Computed values

Formula & Symmetry & Case & Method & Average isomer shift relative to Ru metal [mm/s] \\
\hline
Co1 Mn6 Ru5 & Immm & 99Ru Mössbauer resonance & r2SCAN meta-GGA & -0.07 \\
Cr2 Ru5 & C2/c & 99Ru Mössbauer resonance & r2SCAN meta-GGA & 0.07 \\
Ba10 O20 Ru4 Ti1 & Fmm2 & 99Ru Mössbauer resonance & r2SCAN meta-GGA & -0.37 \\
Ge5 Ho2 Ru3 & Ibam & 99Ru Mössbauer resonance & r2SCAN meta-GGA & -0.44 \\
P2 Ru3 Ta1 & Pmc2$_1$ & 99Ru Mössbauer resonance & r2SCAN meta-GGA & -0.44 \\
Mn1 Ru4 V5 & P4/mmm & 99Ru Mössbauer resonance & r2SCAN meta-GGA & 0.08 \\
B2 Nb3 Ru5 & P4/mbm & 99Ru Mössbauer resonance & r2SCAN meta-GGA & -0.11 \\
Ca1 Ru2 Si4 Y1 & Pm & 99Ru Mössbauer resonance & r2SCAN meta-GGA & -0.25 \\
MgV5Ru6 & Immm & 99Ru Mössbauer spectrum & r2SCAN meta-GGA & 0.02 \\
B4 Ru10 Sc3 Ta3 & Amm2 & 99Ru Mössbauer resonance & r2SCAN meta-GGA & -0.14 \\
B2 Ru5 Si1 Zr2 & P4/mbm & 99Ru Mössbauer resonance & r2SCAN meta-GGA & -0.24 \\
Co3 Nb2 Ru3 & Pmmm & 99Ru Mössbauer resonance & r2SCAN meta-GGA & 0.05 \\